Task: estimate the PBEsol ΔSCF on r2SCAN+rVV10 geometries result for an F atom (bonded to Si of the surface; one of 2 alike) of reacted WF6 (split into F4W (on N) and 2 × F (on Si)) on bare β-Si3N4(10-10) (coverage 0.76 per nm²) (remark: not checked against measurements; other products may be lower).
Answer: F 1s binding energy minus that of F bonded to W in gaseous WF$_{6}$ -1.31 eV

Q: What does PBEsol ΔSCF on r2SCAN+rVV10 geometries give for an F atom (bonded to N; one of 3 alike) of intact adsorbed NF3 on bare W(110) (coverage 0.88 per nm²) (remark: not checked against measurements; at best metastable, as a reacted form is lower)?
A: The F 1s BE shift (after adding the work function of the surface without adsorbates, reference: F attached to N in NF$_{3}$ vapor) is -3.89 eV.

Q: What does RPBE ΔSCF on r2SCAN+rVV10 geometries give for an F atom (bonded to C, and to Ru of the surface) of intact adsorbed CH2F2 on O(2×2)/Ru(0001) surface with hcp-site O at 1/4 ML coverage (surface coverage 0.99 nm⁻²) (remark: not checked against measurements)?
A: The F 1s BE shift (after adding the work function of the surface without adsorbates, reference: F attached to C in CH$_{2}$F$_{2}$ vapor) is -1.83 eV.

Q: What does PBEsol ΔSCF on r2SCAN geometries give for F on O's site next to Hf on La's site in hexagonal La2O3 (P-3m1) (charge +2, on the O site with 6 La at 2.73 Å, atom: F with 5 La at 2.64 to 2.76 Å, 6 O at 2.96 to 3.19 Å and 1 Hf at 3.24 Å, part of the defect) (remark: such values missed their lab check, which had only other elements)?
A: The F 1s BE shift referenced to the fluorine-on-oxygen defect with charge +1 is -0.11 eV.

Task: estimate the PBEsol ΔSCF on r2SCAN+rVV10 geometries result for an F atom (in a molecule with no bond to the surface; bonded to I; F-I 1.89 Å; one of 4 alike) of intact adsorbed IF5 on hydroxylated α-cristobalite SiO$_{2}$(101) (single silanols, 4.9 OH/nm²) (surface coverage 0.61 nm⁻²) (remark: not checked against measurements).
Answer: E$_{B}$(F 1s) minus E$_{B}$ of F bonded to I in gaseous IF$_{5}$ (F–I 1.89 Å) -1.26 eV

Task: estimate the PBEsol ΔSCF on r2SCAN+rVV10 geometries result for an F atom (bonded to 2 Hf of the surface; F-surface Hf 2.08 to 2.16 Å) of reacted hexafluorobutadiene (split into C4F4 (on Hf and O) and 2 × F (on Hf)) on clean monoclinic HfO$_{2}$(001) slab (surface coverage 0.95 nm⁻²) (remark: not checked against measurements; the surface is metastable, as it has a lower form; other products may be lower).
Answer: E$_{B}$(F 1s) minus E$_{B}$ of F bonded to C in gaseous C$_{4}$F$_{6}$ (F–C 1.31 Å) -4.49 eV

Q: What does r2SCAN ΔSCF give for a F–Ca defect pair (F$_\text{i}$–Ca$_\text{Zr}$) in m-ZrO$_{2}$ (charge -3, atom: F with 2 Zr at 2.23 to 2.24 Å, 7 O at 2.38 to 2.75 Å and 1 Ca at 2.47 Å, part of the defect) (remark: such values missed their lab check, which had only other elements)?
A: The F 1s BE shift referenced to the fluorine-on-oxygen defect with charge +1 is -2.31 eV, the initial-state F 1s binding-energy shift with respect to the F_O defect with charge +1 is -2.18 eV and the final-state relaxation contribution to the F 1s BE shift (reference: F on the O sublattice at charge +1) is -0.13 eV.

Task: estimate the HSE06 ΔSCF on r2SCAN geometries result for Ag on Zn's site next to F on O's site in wurtzite ZnO (P63mc) (charge 0, atom: F with 3 Zn at 2.07 to 2.09 Å and 1 Ag at 2.55 Å, part of the defect) (remark: such values missed their lab check, which had only other elements).
Answer: F 1s BE shift referenced to the fluorine-on-oxygen defect with charge +1 -0.66 eV

Q: What does PBEsol ΔSCF on r2SCAN+rVV10 geometries give for an F atom (bonded to Si of the surface) of reacted XeF2 (split into Xe (with no bond to the surface), CH3F (with CH3 from the slab, with no bond to the surface) and F (on Si)) on Si(111), with one CH3 on each top Si atom (coverage 0.87 per nm²) (remark: not checked against measurements; other products may be lower)?
A: The F 1s binding energy minus that of F bonded to Xe in gaseous XeF$_{2}$ is -2.05 eV.

Task: estimate the HSE06 ΔSCF on r2SCAN+rVV10 geometries result for an F atom (bonded to W, and to Al of the surface; accepting an H bond from N) of intact adsorbed WF6 on AlN(10-10), with one OH on each top Al and one H on each top N (coverage 1.08 per nm²) (remark: not checked against measurements; the surface is metastable, as it has a lower form; partly dissociated, with a bond stretched by over 18%; at best metastable, as a reacted form is lower; a bond of the surface opens).
Answer: F 1s binding energy minus that of F bonded to W in gaseous WF$_{6}$ -2.57 eV

Task: estimate the PBEsol ΔSCF on r2SCAN+rVV10 geometries result for an F atom (bonded to C; F-C 1.34 Å; one of 2 alike) of intact adsorbed hexafluoroacetylacetone (enol) on clean C54-TiSi$_{2}$(001) (surface coverage 0.64 nm⁻²) (remark: not checked against measurements; the thin slab distorts; the surface is metastable, as it has a lower form).
Answer: core-level F 1s binding-energy shift (relative to F bonded to C in gaseous Hhfac, a mean over 3 such atoms, after adding the adsorbate-free surface's work function) -1.99 eV

Q: What does HSE06 ΔSCF on r2SCAN geometries give for a H–F defect pair (H$_\text{i}$–F$_\text{O}$) in alpha-SnO (P4/nmm, no. 129) (charge 0, atom: F with 2 Sn at 2.15 Å and 2 O at 2.78 Å, part of the defect) (remark: such values missed their lab check, which had only other elements)?
A: The F 1s BE shift referenced to the fluorine-on-oxygen defect with charge +1 is -0.90 eV.

Q: What does PBEsol ΔSCF on r2SCAN geometries give for a F–Al defect pair (FO–AlHf) in hafnium zirconium oxide HfZrO$_{4}$ (Pc, no. 7) (polar orthorhombic phase, Hf and Zr in alternate (001) planes, charge -2, on the O site with 2 Hf at 2.04 to 2.13 Å and 1 Zr at 2.17 Å, atom: F with 1 Al at 1.92 Å, 1 Hf at 2.37 Å and 1 Zr at 2.63 Å, part of the defect) (remark: such values missed their lab check, which had only other elements)?
A: The F 1s BE shift referenced to the fluorine-on-oxygen defect with charge +1 is -1.13 eV.

Q: What does RPBE ΔSCF on r2SCAN+rVV10 geometries give for an F atom (bonded to Ti, and to Ir of the surface; F-Ti 1.93 Å, F-surface Ir 2.14 Å) of intact adsorbed TiF4 on O-covered Ir(111) (0.25 ML, fcc sites, 2×2) (surface coverage 0.98 nm⁻²) (remark: not checked against measurements; partly dissociated, with a bond stretched by over 18%; a bond of the surface opens)?
A: The F 1s BE shift (after adding the work function of the surface without adsorbates, reference: F attached to Ti in TiF$_{4}$ vapor) is -3.56 eV.

Q: What does r2SCAN ΔSCF on r2SCAN+rVV10 geometries give for an F atom (bonded to Al of the surface) of reacted CF2 (split into CF (on Al and O) and F (on Al)) on amorphous Al$_{2}$O$_{3}$ surface with F at an areal density of 7.2 atoms/nm² (surface coverage 0.90 nm⁻²) (remark: not checked against measurements; one small patch, and a learned potential made the glass; the surface is metastable, as it has a lower form; other products may be lower)?
A: The F 1s binding energy minus that of F bonded to C in gaseous CF$_{2}$ is -3.93 eV, the ΔBE_initial(F 1s) vs. F bonded to C in CF$_{2}$(g) is -2.83 eV and the screening contribution to the F 1s binding energy shift with respect to F bound to C in gaseous CF$_{2}$ is -1.10 eV.

Task: estimate the r2SCAN ΔSCF result for Ca on Y's site next to F on O's site in cubic Y2O3 (Ia-3) (charge 0, on the Y site with 6 O at 2.28 Å, atom: F with 3 Y at 2.33 to 2.46 Å, 1 Ca at 2.43 Å and 4 O at 2.86 to 2.99 Å, part of the defect) (remark: such values missed their lab check, which had only other elements).
Answer: F 1s BE shift referenced to the fluorine-on-oxygen defect with charge +1 -0.46 eV, initial-state F 1s binding-energy shift with respect to the F_O defect with charge +1 -0.50 eV and final-state relaxation contribution to the F 1s BE shift (reference: F on the O sublattice at charge +1) 0.04 eV

Q: What does r2SCAN ΔSCF on r2SCAN+rVV10 geometries give for an F atom (in F5W; bonded to W; F-W 1.90 Å; one of 4 alike) of the adsorbed product of the step WF6 → WF5* + F* on clean InAs(110) (surface coverage 0.64 nm⁻²) (remark: not checked against measurements; the product may have lower forms; less sure, as electrons probably drifted into a level that the hole pulls down)?
A: The F 1s binding energy minus that of F bonded to W in gaseous WF$_{6}$ is -3.41 eV and the screening contribution to the F 1s binding energy shift with respect to F bound to W in gaseous WF$_{6}$ is -2.50 eV.

Task: estimate the HSE06 ΔSCF on r2SCAN geometries result for a vacancy–La defect pair (VCa–LaCa) in cubic calcium fluoride CaF$_{2}$ (Fm-3m, no. 225) (charge -1, atom: F with 3 Ca at 2.24 to 2.25 Å, 2.6 Å from the defect) (remark: such values missed their lab check, which had only other elements).
Answer: ΔBE(F 1s) vs. defect-free bulk -1.22 eV

Q: What does RPBE ΔSCF on r2SCAN+rVV10 geometries give for an F atom (in F5W; bonded to W; F-W 1.87 Å) of the adsorbed product of the step WF6 → WF5* + F* on clean (111) surface of palladium (surface coverage 0.95 nm⁻²) (remark: not checked against measurements; the product may have lower forms; a charge-transfer final state, so the main line may lie higher)?
A: The F 1s BE shift (after adding the work function of the surface without adsorbates, reference: F attached to W in WF$_{6}$ vapor) is -4.74 eV.

Q: What does r2SCAN ΔSCF on r2SCAN+rVV10 geometries give for an F atom (in F4Ta; bonded to Ta, and to Si of the surface) of reacted TaF5 (split into F4Ta (on Si) and F (on Si)) on bare, unpassivated NiSi(010) (space group No. 62, Pnma setting, b shortest) (surface coverage 0.89 nm⁻²) (remark: not checked against measurements; the thin slab distorts; the surface is metastable, as it has a lower form; other products may be lower)?
A: The ΔE$_{B}$(F 1s) + Φ(adsorbate-free surface), relative to the average over 5 F bonded to Ta in gaseous TaF$_{5}$ is -1.99 eV, the initial-state part of the F 1s shift (relative to F bonded to Ta in gaseous TaF5, a mean over 5 such atoms, after adding the adsorbate-free surface's work function) is 0.72 eV and the final-state (screening) part of the F 1s shift (relative to F bonded to Ta in gaseous TaF5, a mean over 5 such atoms, after adding the adsorbate-free surface's work function) is -2.71 eV.